{"formula": "Y3MgNi2Rh3", "sg": "#107", "xc": "DFT-r2SCAN", "remark": "the magnetic order is undecided", "net magnetic moment [μB/atom]": 0.07}
{"formula": "hexagonal Co(10-10)/SnSe(100) (Pnma) interface", "xc": "r2SCAN+rVV10", "remark": "this method failed a lab check: work of separation", "work of separation [J/m²]": 1.46}
{"formula": "Fm-3m NiSi2(110) on I-43d Bi4Ge3O12(110)", "xc": "r2SCAN+rVV10 with HSE06 band edges", "remark": "this method failed a lab check: a barrier's change between two metals on one substrate", "electron barrier [eV]": 1.97, "hole barrier [eV]": 2.61}
{"formula": "HgZnSnO4", "sg": "#91", "xc": "DFT-r2SCAN", "formation energy [eV/atom]": -1.34}
{"formula": "Fm-3m Na2O(111) on P-3m1 Pr2O3(0001), fit 3", "xc": "r2SCAN+rVV10 with HSE06 band edges", "remark": "4f levels left out", "valence offset (film less substrate) [eV]": 2.19, "conduction offset (film less substrate) [eV]": 0.583}
{"formula": "KBr(110)/Ca2SnO4(101) interface", "xc": "r2SCAN+rVV10", "work of separation [J/m²]": 0.622, "shortest distance across [Å]": 2.56, "interface dipole [eV]": 0.0312}
{"formula": "junction between NaSbO3 and KNbO3, pseudomorphic on SrTiO3(001)", "xc": "a dielectric-dependent hybrid + spin-orbit coupling", "hole barrier from the first layer into the second [eV]": -0.729, "theoretical first layer's gap [eV]": 3.31, "theoretical second layer's gap [eV]": 2.98}
{"formula": "FeB(001)/Cu(100) interface", "xc": "r2SCAN+rVV10", "work of separation [J/m²]": 3.43, "shortest distance across [Å]": 2.03, "contact potential [eV]": 0.169}
{"formula": "LaScO3(111)/SnSe(100) (Pnma) interface", "xc": "r2SCAN+rVV10", "work of separation [J/m²]": 0.748, "shortest distance across [Å]": 2.14, "interface dipole [eV]": -1.81}
{"formula": "ZnGa2SnP4", "sg": "#111", "xc": "DFT-r2SCAN", "formation energy [eV/atom]": -0.39}
{"formula": "a-BeHfO3 in contact with GaN", "xc": "r2SCAN with hybrid band edges", "remark": "a learned potential made the glass; this method failed a lab check: barrier for electrons", "electron barrier [eV]": 2.22}
{"formula": "Fm-3m Na2S(110) on Fm-3m KCl(100), fit 2", "xc": "r2SCAN+rVV10", "work of separation [J/m²]": 0.254, "shortest distance across [Å]": 2.76, "interface dipole [eV]": 0.442}
{"formula": "single-layer antimonene supported on Bi(0001)", "xc": "r2SCAN+rVV10", "unrelaxed work of separation [J/m²]": 0.326, "spacing [Å]": 3.09, "work function of the contact [eV]": 4.06, "change of vacuum level on adding the sheet [eV]": -0.0724}
{"formula": "Mo(110)/wurtzite-structured ZnO(11−20)", "xc": "r2SCAN+rVV10", "spacing [Å]": 1.33}
{"formula": "TaTe4(100) contact to NaCl(110)", "xc": "r2SCAN+rVV10 with HSE06 band edges", "remark": "this method failed a lab check: a barrier's change between two metals on one substrate", "electron barrier [eV]": 3.60, "hole barrier [eV]": 3.08}
{"formula": "Zn0.4375Cd0.5625Te/MgSe0.25Te0.75 on Zn0.5Cd0.5Te(001)", "xc": "HSE06 + spin-orbit coupling", "electron barrier from the first layer into the second [eV]": 0.546, "hole barrier from the first layer into the second [eV]": 0.797, "theoretical first layer's gap [eV]": 1.50, "theoretical second layer's gap [eV]": 2.84}